Computed values

HSE06 hybrid DFT gives Ca2LaTaO6 in C2/m a calculated minimum vertical band gap of 5.127 eV.
DFT (PBEsol) gives BeCd2Zn2Te5 in Imm2 a calculated minimum vertical band gap of 1.160 eV.
WC gives KYS2 in R-3m (+1% biaxial strain in the (11-20) plane) a calculated minimum vertical band gap of 2.900 eV.
SCAN gives ordered Ga0.25Al0.75As in P3m1 (in the unit cell of InAl3As4) a calculated minimum vertical band gap of 1.167 eV. In the lab, unstrained Ga0.25Al0.75As (alloy, F-43m) shows a smallest direct gap of 2.42 eV (300 K, Schottky barrier photoresponse).